{"compound": "BiSn₄Sb", "space_group": "Pmmm", "method": "r2SCAN+rVV10", "Sn 5s electron count per atom (filled states)": 1.6, "mean energy of the filled tin 5s states measured from the Fermi level [eV]": -6.88, "Sn 5p electron count per atom (filled states)": 2.4, "mean energy of the filled tin 5p states measured from the Fermi level [eV]": -3.22, "Bi 6s electron count per atom (filled states)": 1.8, "mean energy of the filled bismuth 6s states measured from the Fermi level [eV]": -10.93}
{"compound": "Cu2O3", "space_group": "Ia-3", "method": "r²SCAN", "Cu 3d electron count per atom (filled states)": 9.0, "mean energy of the filled copper 3d states measured from the Fermi level [eV]": -3.24, "O 2p electron count per atom (filled states)": 4.9, "mean energy of the filled oxygen 2p states measured from the Fermi level [eV]": -3.88}
{"compound": "GaZn₄Ti₅", "space_group": "P4/mmm", "method": "r²SCAN", "Ti 3d electron count per atom (filled states)": 3.1, "mean energy of the filled titanium 3d states measured from the Fermi level [eV]": -1.56, "Zn 3d electron count per atom (filled states)": 9.9, "mean energy of the filled zinc 3d states measured from the Fermi level [eV]": -7.26, "Ga 4s electron count per atom (filled states)": 1.1, "mean energy of the filled gallium 4s states measured from the Fermi level [eV]": -7.02}
{"compound": "PtPd₂LaSi", "space_group": "P4mm", "method": "r²SCAN", "La 5d electron count per atom (filled states)": 2.0, "mean energy of the filled lanthanum 5d states measured from the Fermi level [eV]": -3.28, "La 4f electron count per atom (filled states)": 0.2, "mean energy of the filled lanthanum 4f states measured from the Fermi level [eV]": -2.57, "Pd 4d electron count per atom (filled states)": 9.3, "mean energy of the filled palladium 4d states measured from the Fermi level [eV]": -3.48}
{"compound": "Zn₄Cu₇Ni", "space_group": "P1̄", "method": "r²SCAN", "Ni 3d electron count per atom (filled states)": 9.0, "mean energy of the filled nickel 3d states measured from the Fermi level [eV]": -1.48, "Cu 3d electron count per atom (filled states)": 9.8, "mean energy of the filled copper 3d states measured from the Fermi level [eV]": -3.21, "Zn 3d electron count per atom (filled states)": 10, "mean energy of the filled zinc 3d states measured from the Fermi level [eV]": -7.77}
{"compound": "Sn₂InCa₃", "space_group": "P4/mmm", "method": "r²SCAN", "In 5s electron count per atom (filled states)": 1.6, "mean energy of the filled indium 5s states measured from the Fermi level [eV]": -5.33, "In 5p electron count per atom (filled states)": 2.6, "mean energy of the filled indium 5p states measured from the Fermi level [eV]": -1.75, "Sn 5s electron count per atom (filled states)": 1.8, "mean energy of the filled tin 5s states measured from the Fermi level [eV]": -7.25}
{"compound": "ScPt2Si2", "space_group": "P4/nmm", "method": "r²SCAN", "Sc 3d electron count per atom (filled states)": 1.9, "mean energy of the filled scandium 3d states measured from the Fermi level [eV]": -2.22, "Pt 5d electron count per atom (filled states)": 8.9, "mean energy of the filled platinum 5d states measured from the Fermi level [eV]": -4.84, "Si 3p electron count per atom (filled states)": 3.0, "mean energy of the filled silicon 3p states measured from the Fermi level [eV]": -4.57}
{"compound": "Ga₂Pt₂Y", "space_group": "P4/nmm", "method": "r²SCAN", "Y 4d electron count per atom (filled states)": 1.9, "mean energy of the filled yttrium 4d states measured from the Fermi level [eV]": -2.79, "Pt 5d electron count per atom (filled states)": 8.9, "mean energy of the filled platinum 5d states measured from the Fermi level [eV]": -3.81, "Ga 4s electron count per atom (filled states)": 1.1, "mean energy of the filled gallium 4s states measured from the Fermi level [eV]": -7.16}
{"compound": "SnMgRb₂", "space_group": "Cmcm", "method": "r²SCAN", "Rb 4p electron count per atom (filled states)": 6.0, "band center ε_4p − E_VBM of occupied Rb states [eV]": -12.54, "Sn 5s electron count per atom (filled states)": 1.7, "band center ε_5s − E_VBM of occupied Sn states [eV]": -6.42, "Sn 5p electron count per atom (filled states)": 4.1, "band center ε_5p − E_VBM of occupied Sn states [eV]": -0.80}
{"compound": "OsMg₂H₆", "space_group": "Fm3̄m", "method": "r²SCAN", "Os 5d electron count per atom (filled states)": 7.6, "band center ε_5d − E_VBM of occupied Os states [eV]": -1.46, "H 1s electron count per atom (filled states)": 1.3, "band center ε_1s − E_VBM of occupied H states [eV]": -3.57}
{"compound": "Al₄AgCu₈", "space_group": "Pmm2", "method": "r²SCAN", "Cu 3d electron count per atom (filled states)": 9.7, "mean energy of the filled copper 3d states measured from the Fermi level [eV]": -3.62, "Ag 4d electron count per atom (filled states)": 9.8, "mean energy of the filled silver 4d states measured from the Fermi level [eV]": -5.16, "Al 3p electron count per atom (filled states)": 2.7, "mean energy of the filled aluminum 3p states measured from the Fermi level [eV]": -4.22}
{"compound": "Na2UHfN4", "space_group": "P2/m", "method": "r²SCAN", "U 6d electron count per atom (filled states)": 2.0, "band center ε_6d − E_VBM of occupied U states [eV]": -3.29, "U 5f electron count per atom (filled states)": 2.6, "band center ε_5f − E_VBM of occupied U states [eV]": -1.73, "Hf 5d electron count per atom (filled states)": 2.0, "band center ε_5d − E_VBM of occupied Hf states [eV]": -2.90}
{"compound": "ZrMn₂CaO₆", "space_group": "R3", "method": "r2SCAN+U", "Mn 3d electron count per atom (filled states)": 5.0, "band center ε_3d − E_VBM of occupied Mn states [eV]": -4.00, "Zr 4d electron count per atom (filled states)": 1.8, "band center ε_4d − E_VBM of occupied Zr states [eV]": -4.67, "O 2p electron count per atom (filled states)": 5.1, "band center ε_2p − E_VBM of occupied O states [eV]": -3.81}
{"compound": "Rb2Sr(SeO4)2", "space_group": "R-3m", "method": "r²SCAN", "Rb 4p electron count per atom (filled states)": 6.0, "band center ε_4p − E_VBM of occupied Rb states [eV]": -7.93, "Se 4p electron count per atom (filled states)": 1.4, "band center ε_4p − E_VBM of occupied Se states [eV]": -4.75, "O 2p electron count per atom (filled states)": 5.0, "band center ε_2p − E_VBM of occupied O states [eV]": -1.71}
{"compound": "FeSmB₄", "space_group": "Pbam", "method": "r²SCAN", "Sm 5d electron count per atom (filled states)": 2.1, "mean energy of the filled samarium 5d states measured from the Fermi level [eV]": -4.02, "Fe 3d electron count per atom (filled states)": 6.7, "mean energy of the filled iron 3d states measured from the Fermi level [eV]": -2.40, "B 2p electron count per atom (filled states)": 2.5, "mean energy of the filled boron 2p states measured from the Fermi level [eV]": -4.24}
{"compound": "CdMgSe₂", "space_group": "P3m1", "method": "r2SCAN+rVV10", "Cd 4d electron count per atom (filled states)": 10, "band center ε_4d − E_VBM of occupied Cd states [eV]": -7.63, "Se 4p electron count per atom (filled states)": 5.3, "band center ε_4p − E_VBM of occupied Se states [eV]": -1.84}
{"compound": "Mn₂CdSrCl₈", "space_group": "P2/m", "method": "r2SCAN+U+rVV10", "Cd 4d electron count per atom (filled states)": 10, "band center ε_4d − E_VBM of occupied Cd states [eV]": -7.20, "Mn 3d electron count per atom (filled states)": 5.2, "band center ε_3d − E_VBM of occupied Mn states [eV]": -2.70, "Cl 3p electron count per atom (filled states)": 5.7, "band center ε_3p − E_VBM of occupied Cl states [eV]": -2.06}
{"compound": "La2PtZn", "space_group": "Amm2", "method": "r²SCAN", "La 5d electron count per atom (filled states)": 2.3, "mean energy of the filled lanthanum 5d states measured from the Fermi level [eV]": -1.93, "La 4f electron count per atom (filled states)": 0.2, "mean energy of the filled lanthanum 4f states measured from the Fermi level [eV]": -1.81, "Pt 5d electron count per atom (filled states)": 9.0, "mean energy of the filled platinum 5d states measured from the Fermi level [eV]": -3.35}
{"compound": "GaZn₂Ir₄Ge", "space_group": "P4/mmm", "method": "r²SCAN", "Ir 5d electron count per atom (filled states)": 8.3, "mean energy of the filled iridium 5d states measured from the Fermi level [eV]": -3.31, "Zn 3d electron count per atom (filled states)": 10, "mean energy of the filled zinc 3d states measured from the Fermi level [eV]": -7.70, "Ga 4s electron count per atom (filled states)": 1.2, "mean energy of the filled gallium 4s states measured from the Fermi level [eV]": -8.47}
{"compound": "In₃IrRh₂Y₃", "space_group": "P6̄2m", "method": "r²SCAN", "Y 4d electron count per atom (filled states)": 2.0, "mean energy of the filled yttrium 4d states measured from the Fermi level [eV]": -2.37, "Rh 4d electron count per atom (filled states)": 8.5, "mean energy of the filled rhodium 4d states measured from the Fermi level [eV]": -2.20, "Ir 5d electron count per atom (filled states)": 8.1, "mean energy of the filled iridium 5d states measured from the Fermi level [eV]": -2.37}
{"compound": "Ga₃Zn₂Ag₃", "space_group": "P1̄", "method": "r²SCAN", "Ga 4p electron count per atom (filled states)": 2.6, "mean energy of the filled gallium 4p states measured from the Fermi level [eV]": -3.69}
{"compound": "GaLa₃P", "space_group": "C2/m", "method": "r2SCAN+rVV10", "Ga 4p electron count per atom (filled states)": 2.2, "mean energy of the filled gallium 4p states measured from the Fermi level [eV]": -1.11, "P 3p electron count per atom (filled states)": 3.7, "mean energy of the filled phosphorus 3p states measured from the Fermi level [eV]": -2.60}
{"compound": "SnTeS₄", "space_group": "P2/m", "method": "r2SCAN+rVV10", "Sn 5s electron count per atom (filled states)": 1.2, "band center ε_5s − E_VBM of occupied Sn states [eV]": -8.31, "Sn 5p electron count per atom (filled states)": 2.0, "Te 5s electron count per atom (filled states)": 2.0, "band center ε_5s − E_VBM of occupied Te states [eV]": -11.15, "Te 5p electron count per atom (filled states)": 3.0}
{"compound": "CaAuIn3", "space_group": "P21/m", "method": "r²SCAN", "Au 5d electron count per atom (filled states)": 9.6, "mean energy of the filled gold 5d states measured from the Fermi level [eV]": -5.18, "In 5s electron count per atom (filled states)": 1.2, "mean energy of the filled indium 5s states measured from the Fermi level [eV]": -5.57, "In 5p electron count per atom (filled states)": 2.3, "mean energy of the filled indium 5p states measured from the Fermi level [eV]": -3.16}